Calculated properties

We ran PBEsol on r2SCAN geometries on interstitial Os in Ti5Si3 in P63/mcm (remark: not checked against measurements; a lower, disordered structure isn't counted) and found that its heat of solution of Os from bulk osmium is 1.81 eV.

When Rh_i in amorphous Si$_{4}$O$_{5}$N$_{2}$ (charge +1, Fermi level at the gap centre, ⟨lowest-energy site⟩ averaged over the simulation cells) is calculated with HSE06 on r2SCAN geometries (remark: not checked against measurements; a learned potential made the glass), the solution energy relative to a free Rh atom is -2.14 eV.

We ran r2SCAN+rVV10 on one Kr atom in glassy LaAlO$_{3}$ (most favorable site in one cell, center to nearest glass atom 2.18 Å before insertion, shortest contact after insertion 2.83 Å for Kr–O) (remark: not checked against measurements; a learned potential made the glass; bonds of the glass change; the energy may include a settling of the glass) and found that its E$_{sol}$ (vs. free gas, < 0 if bound) is 1.60 eV and its zero-point energy correction to the solution energy is 0.02 eV.

When La on a lattice site in zirconium in P6$_{3}$/mmc is calculated with RPBE on r2SCAN geometries (remark: not checked against measurements), the heat of solution of La from bulk lanthanum is 0.77 eV.

When Au on Rh's site in RhSi in Pnma is calculated with optB86b-vdW on r2SCAN geometries (remark: not checked against measurements), the heat of solution of gold (references: bulk Au and bulk Rh) is 1.63 eV.

We ran PBE0-D3(BJ) on r2SCAN+rVV10 geometries on one H2 molecule in glassy La$_{2}$Si$_{2}$O$_{7}$ (most favorable site in one cell, center to nearest glass atom 2.95 Å before insertion, shortest contact after insertion 2.68 Å for H–O) (remark: not checked against measurements; a learned potential made the glass) and found that its E$_{sol}$ (vs. free gas, < 0 if bound) is -0.26 eV.

When helium trapped by the nitrogen vacancy in ditantalum nitride in P$\bar{3}$1m (the lowest of the inequivalent N sites, He coordinated by 3 Ta, vacancy formation included, He referenced to He gas, removed N to the pure element) is calculated with r2SCAN meta-GGA (remark: not checked against measurements), the heat of solution without zero-point correction is 6.93 eV and the dissolution energy including zero-point vibrational energy is 7.03 eV.

We ran PBEsol on r2SCAN geometries on Ca on Al's site in AuAl2 in Fm-3m (rich limits set by the pure elements or spontaneous vacancies, ignoring other compounds) (remark: not checked against measurements; may not be converged with the cell's size) and found that its solution energy of Ca under Au-rich conditions, relative to bulk Ca is 0.08 eV and its solution energy of Ca under Al-rich conditions, relative to bulk Ca is 0.76 eV.

We ran optB86b-vdW on r2SCAN geometries on interstitial Be in titanium carbide in Fm$\bar{3}$m (remark: not checked against measurements) and found that its heat of solution of Be from bulk beryllium is 2.34 eV.

We ran optB86b-vdW on r2SCAN geometries on Ge on Ti's site in TiSi2 in Cmcm (remark: not checked against measurements) and found that its heat of solution of germanium (references: bulk Ge and bulk Ti) is 4.72 eV.

We ran r2SCAN meta-GGA on an extra Fe atom in amorphous HfO2 (charge 0, mean over cells' lowest sites) (remark: not checked against measurements; a learned potential made the glass; charge or spin leaves the guest in some cells; the glass settled further in some cells) and found that its insertion energy relative to bulk Fe is 2.39 eV and its solution energy relative to a free Fe atom is -2.24 eV.

When B_i in amorphous Pd$_{80}$Si$_{20}$ (largest interstitial voids as initial sites, relaxed, arithmetic mean over sites) is calculated with PBEsol on r2SCAN geometries (remark: not checked against measurements; a learned potential made the glass), the insertion energy relative to bulk B is -0.45 eV and the saddle-point energy of the lowest-barrier hop relative to bulk B is 0.17 eV.

When Cr on Hf's site in HfB2 in P6/mmm (rich limits set by the pure elements or spontaneous vacancies, ignoring other compounds) is calculated with optB86b-vdW on r2SCAN geometries (remark: not checked against measurements; may not be converged with the cell's size), the solution energy of Cr under Hf-rich conditions, relative to bulk Cr is 3.30 eV and the solution energy of Cr under B-rich conditions, relative to bulk Cr is 0.18 eV.

We ran r2SCAN meta-GGA on interstitial C in NiSi in Pnma (most stable site, C next to 3 Si and 3 Ni, C taken from diamond) (remark: not checked against measurements) and found that its heat of solution without zero-point correction is 3.14 eV.

When interstitial Br in platinum in Fm$\bar{3}$m (Br absorbed from Br$_{2}$ gas into its preferred site, coordinated to 4 Pt) is calculated with r2SCAN meta-GGA (remark: not checked against measurements; run without spin, though r2SCAN would give the crystal moments; the small cell strains the interstitial, raising its energy), the heat of solution without zero-point correction is 6.74 eV and the dissolution energy including zero-point vibrational energy is 6.78 eV.

When substitutional Pd on the Zr site in zirconium nitride in Fm$\bar{3}$m (chemical-potential range limited by precipitation of the pure elements or by vacancies forming spontaneously, without other compounds as competing phases) is calculated with optB86b-vdW on r2SCAN geometries (remark: not checked against measurements), the solution energy of Pd under Zr-rich conditions, relative to bulk Pd is 4.22 eV and the solution energy of Pd under N-rich conditions, relative to bulk Pd is 1.40 eV.

When one triplet O2 molecule in glassy Ta$_{3}$N$_{5}$ (most favorable site in one cell, center to nearest glass atom 2.32 Å before insertion, shortest contact after insertion 2.23 Å for O–Ta) is calculated with PBE0-D3(BJ) on r2SCAN+rVV10 geometries (remark: not checked against measurements; a learned potential made the glass; bonds of the glass change; the search can miss sites where the gas takes an electron or reacts; for the intact gas, which may also react with the glass; the gas is partly an ion, which semilocal DFT favours; some of the gas's spin passes to the glass), the E$_{sol}$ (vs. free gas, < 0 if bound) is 0.51 eV.

When substitutional Ir on the Nb site in diniobium nitride in P$\bar{3}$1m (chemical-potential range limited by precipitation of the pure elements or by vacancies forming spontaneously, without other compounds as competing phases) is calculated with optB86b-vdW on r2SCAN geometries (remark: not checked against measurements), the solution energy of Ir under Nb-rich conditions, relative to bulk Ir is 2.64 eV and the solution energy of Ir under N-rich conditions, relative to bulk Ir is 1.07 eV.

We ran r2SCAN+rVV10 on r2SCAN geometries on Ti_i in amorphous HfAl$_{2}$O$_{5}$ (charge +1, Fermi level at the gap centre, ⟨lowest-energy site⟩ averaged over the simulation cells) (remark: not checked against measurements; a learned potential made the glass; charge or spin leaves the guest in some cells; the glass settled further in some cells) and found that its insertion energy relative to bulk Ti is 0.13 eV and its solution energy relative to a free Ti atom is -4.75 eV.

We ran RPBE on r2SCAN geometries on substitutional Cr on the Ta site in Ta$_{4}$N$_{5}$ in I4/m (chemical-potential range limited by precipitation of the pure elements or by vacancies forming spontaneously, without other compounds as competing phases) (remark: not checked against measurements) and found that its solution energy of Cr under Ta-rich conditions, relative to bulk Cr is 1.58 eV and its solution energy of Cr under N-rich conditions, relative to bulk Cr is -0.18 eV.

We ran r2SCAN meta-GGA on substitutional Al on the N site in Ta$_{4}$N$_{3}$ in I4/mmm (rocksalt superstructure with ordered vacancies, minimum over the inequivalent sites) (remark: not checked against measurements; the ideal crystal is unstable in this method) and found that its solution energy of Al relative to bulk Al and N$_{2}$ is 7.73 eV.

When interstitial Mg in tantalum nitride in P$\bar{6}$2m is calculated with PBEsol on r2SCAN geometries (remark: not checked against measurements; may not be converged with the cell's size), the heat of solution of Mg from bulk magnesium is 9.59 eV.

We ran PBEsol on r2SCAN geometries on substitutional Ir on the C site in hafnium carbide in Fm$\bar{3}$m (chemical-potential range limited by precipitation of the pure elements or by vacancies forming spontaneously, without other compounds as competing phases) (remark: not checked against measurements) and found that its solution energy of Ir under Hf-rich conditions, relative to bulk Ir is 4.48 eV and its solution energy of Ir under C-rich conditions, relative to bulk Ir is 5.70 eV.

When substitutional Rh on the Si site in niobium disilicide in P6$_{2}$22 (chemical-potential range limited by precipitation of the pure elements or by vacancies forming spontaneously, without other compounds as competing phases) is calculated with r2SCAN meta-GGA (remark: not checked against measurements), the solution energy of Rh under Nb-rich conditions, relative to bulk Rh is 0.35 eV and the solution energy of Rh under Si-rich conditions, relative to bulk Rh is 1.16 eV.